α-cristobalite SiO2(101) with 4.9 single silanols per nm², C atom (in C2H7HfO3; bonded to 3 H and O; one of 2 alike) of the adsorbed product of the step O-Hf(OMe)3* + H2O → O-Hf(OH)(OMe)2* + MeOH (earlier: Hf(OMe)4 monomer binds at O-H and loses OMe as MeOH), coverage 0.61 per nm² / r²SCAN on r²SCAN+rVV10 geometries (remark: the product may have lower forms) / Q_Bader of C (ground state) 0.60 e / q_Bader(C) with the core hole (hole charge included) -0.53 e / increase in the adsorbate's Bader electron population with the core hole (an overestimate of the charge transfer) 0.09 / range of initial-state C 1s core-level shifts among like atoms (max − min) 0.16 eV
bare (0001)-oriented ruthenium surface, C atom (bonded to 3 H and C) of intact adsorbed Pt(MeCp)Me3, θ = 0.99 nm⁻² / r²SCAN on r²SCAN+rVV10 geometries (remark: partly dissociated, with a bond stretched by over 18%; at best metastable, as a reacted form is lower) / Q_Bader of C (ground state) 0.07 e / q_Bader(C) with the core hole (hole charge included) -1.12 e / increase in the adsorbate's Bader electron population with the core hole (an overestimate of the charge transfer) 0.63